Formula & Symmetry & System & Theory & Remark & Result \\
\hline
CsCoCl3·2H2O & Pcca & (001) surface, ending in 2 H over 2 Cl & r2SCAN+U & - & calculated surface gap 3.58 eV \\
BaGe2P2 & P4_2mc, No. 105 & S at the P position, in the growth environment that most promotes this defect & r2SCAN with HSE06 band edges & - & defect formation enthalpy with the Fermi energy at midgap 1.26 eV \\
Sn6SiO8 & F-43m & O vacancy, site 16e at 0.9 0.9 0.9 & r2SCAN with HSE06 band edges & further charges may be stable; The perfect crystal gains by a distortion that a defect or a carrier set off in another calculation, so it is probably unstable at 0 K, and these numbers are for the undistorted form & (+/2+) charge transition level above the VBM 0.68 eV; (+/2+) charge transition level below the CBM 1.52 eV; (0/+) charge transition level above the VBM 0.79 eV; (0/+) charge transition level below the CBM 1.41 eV; (2-/0) charge transition level above the VBM 1.94 eV; (2-/0) charge transition level below the CBM 0.27 eV \\
CsTbZnSe3 & Cmcm, No. 63 & antisite Cs on the Tb sublattice & r2SCAN+rVV10 with HSE06 band edges & further charges may be stable; 4f levels left out & (2-/-) charge transition level above the VBM 1.20 eV; (2-/-) charge transition level below the CBM 1.78 eV \\
AgCu2PSe4 & I-42m & Ni on Cu's site, in the growth that favours it most & r2SCAN with HSE06 band edges & - & formation energy (charge +1, Fermi level at VBM) 0.41 eV; formation energy (charge 0, Fermi level at VBM) 0.91 eV; formation energy (charge -1, Fermi level at VBM) 2.06 eV \\
LaPt & Cmcm, No. 63 & (010) face, top layer Pt, then La & r2SCAN & - & surface energy σ 0.87 J m-2 \\
In2VO5 & Pna2_1, No. 33 & (100) face, top layer O, then In, O, O and InV, from the bulk band edges & r2SCAN+U & - & E_vac − E_VBM 5.46 eV \\
rutile SnO2 & - & Zn at the Sn position paired with Sb at the Sn position & r2SCAN & - & (-/0) charge transition level above the VBM 0.24 eV \\
MgGa2GeN4 & I-42m, No. 121 & antisite Ga on the Ge sublattice & HSE06 & further charges may be stable & (-/0) charge transition level above the VBM 0.61 eV; (-/0) charge transition level below the CBM 2.82 eV \\
SnSb2Te4 & R-3m, No. 166 & Te-site vacancy, crystallographic site 6c, frac. coords. [0, 0, 0.13] & r2SCAN+rVV10 with HSE06 band edges & further charges may be stable & 0–0 transition energy for electron capture starting from charge state +1 0.31 eV; reorganization energy for electron capture by the q = +1 defect 0.16 eV; ⟨ħω⟩ (e⁻ capture, initial q = +1) 12 meV; lower limit of the Huang-Rhys parameter for electron capture at q = +1 13.3; classical electron capture barrier ΔEb (initial charge +1) 0.03 eV \\
Ti4C3N & Pm-3m, No. 221 & (110) face, top layer half a layer of Ti2C2, then Ti2CN & r2SCAN & - & surface energy σ 2.58 J m-2 \\
Ag2Ga2TeS3 & C2, No. 5 & (001) face, top layer S, then Ga, from the bulk band edges & HSE06 & - & E_vac − E_VBM 6.43 eV \\
Ag2CdSiSe4 & I-42m, No. 121 & In at the Cd position & DD-RSH-CAM & further charges may be stable & (-/+) charge transition level above the VBM 1.72 eV; (-/+) charge transition level below the CBM 0.07 eV \\
SrCa3Te4 & Cmmm, No. 65 & (221) face, top layer SrCaTe2, then Ca2Te2 and, on the other side, top layer Ca2Te2, then SrCaTe2 & r2SCAN+rVV10 & - & surface energy averaged over both terminations 0.65 J m-2; average tensile surface stress (τ11 + τ22)/2 0.4 N/m \\
Ba2La2ZnW2O12 & R-3, No. 148 & (10-17) face, top layer O, then O, O and O & r2SCAN & - & energy of filled surface states above the top of the valence band 0.44 eV; mean of the two principal surface stresses (tension positive) 0.6 N/m \\
LaZnPO & P4/nmm, No. 129 & La-site vacancy, in the growth environment that most promotes this defect & r2SCAN with HSE06 band edges & - & defect formation enthalpy with the Fermi energy at midgap 4.23 eV \\